Calculated properties

Na2CdSe2 (space group P3m1) was studied in PET-OMAD-S (machine-learned potential), where its bulk modulus equals 28 GPa.
La3YAl4S12 (space group Pm) was studied in DFT (PBEsol), where its bulk modulus equals 86 GPa.
Mg3AuAl3Si2 (space group P-62m) was studied in PET-OMat-S (machine-learned potential), where its bulk modulus equals 78 GPa.
Within PET-OMAD-S (machine-learned potential), chalcopyrite BeSiN2 (space group I-42d) is found to have a bulk modulus of 223 GPa.
Within SevenNet-l3i5 (machine-learned potential), Ta4AuIn3 (space group P4/mmm) is found to have a bulk modulus of 158 GPa.
CuSnSb (space group P3m1) was studied in DFT (PBEsol), where its bulk modulus equals 48 GPa.
Within PET-OMat-S (machine-learned potential), Rb2SnMg2Te4 (space group C2/m) is found to have a bulk modulus of 18 GPa.
Cu8Ga (space group I4/mmm) was studied in DFT (PBEsol), where its bulk modulus equals 161 GPa.